Formula & System & Theory & Remark & Initial-state C 1s core-level binding-energy shift relative to the perfect crystal, averaged over 3 atoms 1.8 Å from the defect center [eV] & Initial-state C 1s core-level binding-energy shift relative to the perfect crystal, averaged over 3 atoms 2.3 Å from the defect center [eV] & Initial-state C 1s core-level binding-energy shift relative to the perfect crystal, averaged over 2 atoms 2.8 Å from the defect center [eV] & Initial-state C 1s core-level binding-energy shift relative to the perfect crystal, averaged over 3 atoms 3.0 Å from the defect center [eV] & Initial-state C 1s core-level binding-energy shift relative to the perfect crystal, averaged over 3 atoms 3.4 Å from the defect center [eV] \\
\hline
cubic diamond (C) & nearest-neighbor Al_C–B_C pair, charge 0 & DFT-r2SCAN & such values missed their lab check; one k-point can split like atoms by about 0.3 eV & -0.14 & -2.18 & -0.17 & 0.72 & 0.36 \\